First-principles data

Within r²SCAN, ordered Sc₀.₅In₀.₂₅Al₀.₂₅N (Pmm2, no. 25) is found to have a computed widest gap near the Fermi level of 1.532 eV and a computed gap between filled and empty levels of 1.532 eV.
A (100) film of Fe5Rh (about 13 Å thick) was studied in PBEsol, where its density of states within about 0.2 eV of the Fermi level equals 1.017 states/eV per atom, its spin polarisation near the Fermi level equals -17.10 % and its largest spin moment on one atom equals 2.960 μB.
Within r²SCAN, cadmium replacing indium (Cd_In) in weberite-type MgAg₂InF₇ (substituted fraction x = 1/4) is found to have a substitution energy of 2.53 eV.
The (112̄0) face of Ti₃AgS₆ (R3̄, no. 148) (thickness t = 8.8 Å) was studied in PET-MAD-S 1.6 (machine-learned potential), where its surface energy equals 0.52 J/m2.
Within r²SCAN+D3(BJ)-ATM, niobium replacing magnesium (Nb_Mg) in CaTi2O4-type MgAl₂O₄ (substituted fraction x = 1/10) is found to have a net spin moment of the cell of 1 μB and a largest spin moment on one atom of 0.593 μB.
Within vdW-DF, ZrSSe (P2/m) is found to have a hole mass (harmonic mean over directions) of 0.286 m_e.
Within HSE06, the (001) face of CsC₂N₅ (C2/c, no. 15) (thickness t = 6.0 Å) is found to have a surface energy of 0.05 J/m2.
Within r²SCAN+SOC, the (100) face of orthorhombic MoB (thickness t = 9.4 Å) is found to have a work function of 4.38 eV.
Lanthanum replacing barium (La_Ba) in BaZn₂ (Imma, no. 74) (substituted fraction x = 1/8) was studied in BLYP (remark: doubtful: it includes the strain energy of another functional's geometry), where its substitution energy equals -0.05 eV.
Within HSE06, neutral interstitial gallium (Gaᵢ) in MgGa₁₂ (Im3̄, no. 204) (Mg-rich limit, 26-atom supercell) (remark: doubtful: it includes the strain energy of another functional's geometry) is found to have a formation energy of 1.05 eV.
The (11-20) surface of Pb2CdSnSe4 (R3m) (10.5 Å film) was studied in vdW-DF-cx, where its electron affinity equals 4.19 eV.
Ba₂Sr₄N₃H₃ (C2/m, no. 12) was studied in r²SCAN, where its computed band gap equals 2.04 eV.
Within LDA, manganese replacing iron (Mn_Fe) in FeCu₄S₄ (I4̄2m, no. 121) (substituted fraction x = 1/4) is found to have a density of states within about 0.4 eV of the Fermi level of 0.416 states/eV per atom, a spin polarisation near the Fermi level of 48.61 %, a net spin moment of the cell of 14.99 μB and a largest spin moment on one atom of 3.159 μB.
Within PBEsol, Ni₃Cu₅In₄ (P3̄m1, no. 164) is found to have a volume of 14.0 Å³/atom.
The (101̄0) face of Y₄Ag₂ZnAl (R3̄m, no. 166) (thickness t = 5.8 Å) was studied in HSE06, where its density of states within about 0.2 eV of the Fermi level equals 0.595 states/eV per atom.
Within vdW-DF-cx, the (110) face of ScZr₄Ru₅ (P4/mmm, no. 123) (thickness t = 4.6 Å) is found to have a work function of 3.73 eV.
Within HSEsol, Ni₅Ge (Cmme, no. 67) is found to have a computed band gap of 0.00 eV.
Within r²SCAN, the (001) surface of Rh5NiIn6 (P2/m) (20.5 Å film) is found to have a density of states within about 0.2 eV of the Fermi level of 0.422 states/eV per atom.
GaSbO4 (Pnc2) was studied in PBEsol (remark: doubtful), where its hole mass (harmonic mean over directions) equals 2.639 m_e.
Within r²SCAN, neutral lithium in an interstitial position (Liᵢ) in AmOCl (P4/nmm, no. 129) (periodic cell with 24 atoms) (remark: doubtful) is found to have a density of states within about 0.4 eV of the Fermi level of 0.744 states/eV per atom and a spin polarisation near the Fermi level of 100 %.
The (010) face of lapieite (CuNiSbS₃) (thickness t = 11.1 Å) was studied in r²SCAN+rVV10, where its electron affinity equals 5.07 eV.
V₃PtS₇Te (R3m, no. 160) was studied in HSE06, where its largest spin moment on one atom equals 1.342 μB.
Within PET-OMAD-S (machine-learned potential), Be₂SnPbSb₄ (I4̄, no. 82) is found to have a bulk modulus of 49 GPa.
Within HSE06, the (001) surface of YFe4Sn6 (I-42m) (9.4 Å film) (remark: doubtful: it includes the strain energy of another functional's geometry) is found to have a surface energy of 0.65 J/m2.
Within GAM, Ga substituting for Au (next to 6 Au, 6 La and 2 Sr) in SrLa5Au6 (C2/m) (1 in 18) is found to have a density of states within about 0.4 eV of the Fermi level of 1.271 states/eV per atom.
ZrNb₅Mo₁₀ (I4₁/amd, no. 141) (two widely spaced dopants) was studied in r²SCAN, where its shortest distance between the two Zr atoms equals 5.564 Å.
A neutral missing oxygen atom (V_O) (site 2 of 8) in Cd₃Ga₂HfO₈ (Cm, no. 8) (periodic cell with 28 atoms) was studied in GW (G0W0 from r²SCAN), where its computed gap between filled and empty levels equals 1.177 eV.
TiIr3 (P63/mmc) was studied in r²SCAN, where its lattice constant a equals 5.486 Å and its lattice constant c equals 4.398 Å.
Within PET-OMat-S (machine-learned potential), Lu₂Cu₂In (P4/mbm, no. 127) is found to have a volume of 20.0 Å³/atom.
The (110) surface of SnGe2Se2Te (Cmc21) (17.1 Å film) was studied in TPSS, where its ionization energy equals 4.47 eV.
Within r²SCAN, Li substituting for Zn (next to 2 Ag, 2 Ti and 8 Zn) in TiAgZn6 (P4/mmm) (1 in 24) is found to have a lattice constant a of 4.070 Å, a lattice constant c of 7.092 Å, a mean distance from the doped site to its 12 nearest neighbours of 2.757 Å and a change in volume per atom of -0.101 %.
Within PBEsol, IrCo₂Pt (R3̄m, no. 166) is found to have a volume of 12.8 Å³/atom.